Computed values

compound & case & method & remark & ¹⁷O quadrupolar coupling constant C_Q [MHz] \\
\hline
low-density a-InGaZnO$_{4}$ model with ρ = 4.75 g·cm⁻³ & O atom (bonded to 1 In and 2 Ga; 3.52 Å from the defect) at interstitial H (charge +1; as a hydroxyl; nearest metals Zn at 2.4 Å, Zn at 2.4 Å, Ga at 2.7 Å, In at 2.9 Å and Zn at 3.4 Å) & LAK on r2SCAN geometries & such values missed their lab check; a learned potential made the glass & 5.24 \\